Ba2Mn3(SeO3)6 (space group P21/c, monoclinic)
functional: HSE06
calculated band gap: 2.34 eV

CuCoTiS4 (space group Imma, orthorhombic)
functional: HSE06
calculated band gap: 0.14 eV

SeBrCl3 (space group Cc, monoclinic)
functional: r²SCAN+rVV10
calculated band gap: 2.60 eV

PrTbO2Br2 (space group P4mm, tetragonal)
functional: HSE06
remark: 4f levels left out
calculated band gap: 5.45 eV

Cr3Ni7 (space group C2/m, monoclinic)
functional: r²SCAN
calculated band gap: 0.00 eV

orthorhombic Tl3PbBr5
functional: HSE06
calculated band gap: 3.69 eV

AgNi2VS4 (space group P-42m, tetragonal)
functional: HSE06
calculated band gap: 1.45 eV

PbCo2V2O8 (space group I41cd)
functional: HSE06
calculated band gap: 3.61 eV

YbCo3P2 (space group Pmmn, orthorhombic)
functional: r²SCAN
calculated band gap: 0.00 eV

RhIrZnSi (space group F-43m, cubic)
functional: HSE06
calculated band gap: 0.00 eV

Ra2HOAt (space group C2/m, monoclinic)
functional: HSE06
calculated band gap: 3.62 eV

NaBiCd2Cl8 (space group P2/m)
functional: r²SCAN+rVV10
calculated band gap: 3.46 eV